substitutional Mo on the Ti site in amorphous Ti₃₅Al₁₅N₅₀, mean over sites by r2SCAN (remark: not checked against measurements; a learned potential made the glass; the electronic state varies in some hops; sites were chosen for an easy hop of the host's atom) => migration barrier into a neighboring Ti vacancy 0.70 eV
a-Ga₂O₃, O atom (bonded to 4 Ga; 3.73 Å from the defect) at interstitial H (charge +1; as a hydroxyl; nearest metals Ga at 2.2 Å, Ga at 2.3 Å, Ga at 2.6 Å, Ga at 2.9 Å and Ga at 2.9 Å) by LAK on r²SCAN geometries (remark: such values missed their lab check; a learned potential made the glass; includes a lasting rearrangement of the glass; the sign means little, as η is near 1) => NQCC C_Q for ¹⁷O -1.27 MHz
bare Cu(111), C atom (in C6H15InN; bonded to 3 H and N; one of 2 alike) of reacted (3-dimethylaminopropyl)dimethylindium (split into C6H15InN (on Cu) and CH3 (on Cu)), coverage 1.14 per nm² by PBEsol ΔSCF on r²SCAN+rVV10 geometries (remark: its lab check passed, but had no case like this; other products may be lower) => C 1s BE (vs. E_F, one-point calibration to experiment) 285.59 eV
ordered InAs₀.₂₅P₀.₇₅ (P-43m), interstitial Si (Siᵢ), an ordered alloy by DD-RSH-CAM (remark: this charge state isn't settled) => nearest-neighbor Si-P distance (charge state +2) 2.45 Å
the aqueous conversion of [Hf(H3SiO4)(OH)3(H2O)2] (octahedral, singlet, ligand bound by 1 O, protonated at O ×3) to [Hf(H3SiO4)(OH)3(H2O)3] (capped octahedral, singlet, ligand bound by 1 O, protonated at O ×3), balanced by liquid water; ligand, in any protonation state: silicate by ωB97M-V/SMD//B3LYP-D4 with 12 explicit outer waters and a learned potential's vibrations (remark: not checked against measurements; unsure by about 10 kJ/mol) => ΔG° at 25 °C 16.0 kJ/mol
normal-density SiO₂ continuous random network generated by bond switching, one CO molecule, at one cell's bottleneck, in a ring of 7 Si and 7 O atoms, centred 2.18 Å from the nearest atom of the undisturbed glass, closest contact C to O 2.46 Å by rev-vdW-DF2 on r²SCAN+rVV10 geometries (remark: not checked against measurements; the glass is a bond-switching model) => permeation energy barrier ΔE_perm (top of the easiest pathway through the glass, with the free gas as zero) 1.01 eV, migration barrier from the lowest-energy site to the highest saddle point on the most favorable path through the glass 1.32 eV
gas-phase silylation Ru(C2H5)Cp(CO)2 + Si2H6 → Ru(SiH3)Cp(CO)2 + SiH3CH2CH3 by transition-state theory with Eckart tunneling on PW6B95-D3(BJ)//ωB97X-D3(BJ) (remark: not checked against measurements; part of the path wasn't followed, so the barrier may be higher) => common logarithm of the high-pressure limiting rate coefficient in cm³ molecule⁻¹ s⁻¹ at 100 °C -40.0, common logarithm of the high-pressure limiting rate coefficient in cm³ molecule⁻¹ s⁻¹ at 200 °C -34.8, common logarithm of the high-pressure limiting rate coefficient in cm³ molecule⁻¹ s⁻¹ at 300 °C -31.4, common logarithm of the high-pressure limiting rate coefficient in cm³ molecule⁻¹ s⁻¹ at 400 °C -29.0
*SiH₃SiH₂SiH₂ decomposition to *SiH₂SiH₂ + *SiH₃ over the Si-terminated (021) facet of ZrSi₂ (lattice constants c < a < b) by optB88-vdW//rev-vdW-DF2 (remark: the same calculation in rev-vdW-DF2 missed its lab check) => intrinsic activation energy of the surface step, from the adsorbed reactant 0.61 eV
amorphous InGaZnO4, O atom (bonded to 1 In, 1 Ga and 2 Zn; 2.64 Å from the defect) at interstitial H (charge -1; as a hydroxyl; nearest metals Ga at 2.3 Å, Ga at 2.4 Å, Zn at 2.4 Å, In at 2.6 Å and Zn at 2.7 Å) by r2SCAN (remark: not checked against measurements; a learned potential made the glass; it may ionize in a larger cell; metals trap two of the electrons, and in HSE06 such forms are almost never as stable as charge +1; includes a lasting rearrangement of the glass; without the cell's charged background, about 0.2 eV higher per unit of positive charge; with the core hole its sign may differ) => initial-state O 1s binding energy relative to the average for oxygen in the defect-free film 0.27 eV, O 1s binding energy shift without final-state effects, relative to the same atom in the absence of the defect 0.25 eV
otherwise H-covered Si(001)-(2×1) with SB steps (rebonded), reaction B(CH3)3(g) → B(CH3)2* + CH3* (dissociative adsorption) at two neighbouring rebonded atoms at a step's foot (bare Si and bare Si), 4.73 nm² cell by rev-vdW-DF2//r²SCAN+rVV10 (remark: r2SCAN+rVV10 missed its lab check on barriers) => energy barrier measured from the adsorbed state 0.27 eV, energy of the transition state above the separated reactants -0.57 eV, reverse reaction barrier 1.74 eV
otherwise H-terminated Si(110), reaction PH3(g) → PH2* + H* (dissociative adsorption) at two bonded surface atoms (bare Ge and bare Ge), 1.25 nm² cell by r²SCAN+rVV10 (remark: not checked against measurements) => adsorption energy prior to reaction, negative for binding -0.90 eV, energy change on going from the separated reactants to the product -1.74 eV
gaseous LaO, name: lanthanum monoxide by ωB97X-D3(BJ) => lanthanum–oxygen distance 1.899 Å